DFT results

* α-cristobalite SiO2(101) with 2.4 OSiMe3 and 2.4 OH per nm², etch step (*O)Si(CH3)3 + COF2(g) → (*O)SiF(CH3)2 + CH3(COF)(g) (COF2 replacing CH3), 1.63 nm² cell: transition-state theory on rev-vdW-DF2//r²SCAN+rVV10 (remark: r2SCAN+rVV10 missed its lab check on barriers; the saddle may be that of another motion) log10 of the rate per vacant site in s⁻¹ for barrier crossing from the gas phase, 1 Torr and 25 °C -20.4, log10 of the rate per vacant site in s⁻¹ for barrier crossing from the gas phase, 1 Torr and 250 °C -11.5, log10 of the rate per vacant site in s⁻¹ for barrier crossing from the gas phase, 1 Torr and 600 °C -6.7, log10 k (k in s⁻¹) at 25 °C, starting from the adsorbed state -13.3, log10 k (k in s⁻¹) at 250 °C, starting from the adsorbed state -3.1, log10 k (k in s⁻¹) at 600 °C, starting from the adsorbed state 2.4
* Si(111) with one H on each top Si atom, etch step (*Si)SiHF2 + HF(g) → *SiH + SiHF3(g) (HF breaking the last Si-Si back bond), in-plane supercell area: 1.15 nm2: transition-state theory on RPBE//r²SCAN+rVV10 (remark: r2SCAN+rVV10 missed its lab check on barriers) log10 of the rate per vacant site in s⁻¹ for barrier crossing from the gas phase, 1 Torr and 25 °C -21.3, log10 of the rate per vacant site in s⁻¹ for barrier crossing from the gas phase, 1 Torr and 250 °C -11.1, log10 of the rate per vacant site in s⁻¹ for barrier crossing from the gas phase, 1 Torr and 600 °C -5.6
* hydrogen-passivated Si₀.₅Ge₀.₅(100)-2×1 surface with a single H bonded to every dimer atom, etch step (*Si)2(*SiH)Ge(OH) + H2O(g) → (*Si)2Ge(OH)2 + *SiH2 (H2O breaking the Ge-Si dimer bond), central Ge with r(Ge–O) = 1.81 Å and r(Ge–Si) = 2.40, 2.42, 2.46 Å before reaction, scissile bond 2.46 Å, A_cell = 1.22 nm²: transition-state theory on r²SCAN+rVV10 (remark: this method missed its lab check on barriers; one random arrangement of the alloy) base-10 logarithm of the reaction rate in s⁻¹ per unoccupied site, starting from the gaseous reactant at 1 Torr and 25 °C -14.4, base-10 logarithm of the reaction rate in s⁻¹ per unoccupied site, starting from the gaseous reactant at 1 Torr and 250 °C -7.2, base-10 logarithm of the reaction rate in s⁻¹ per unoccupied site, starting from the gaseous reactant at 1 Torr and 600 °C -3.3, log₁₀ of the surface reaction rate constant k (s⁻¹) from the adsorbed state at 25 °C -12.5, log₁₀ of the surface reaction rate constant k (s⁻¹) from the adsorbed state at 250 °C -2.1, log₁₀ of the surface reaction rate constant k (s⁻¹) from the adsorbed state at 600 °C 3.4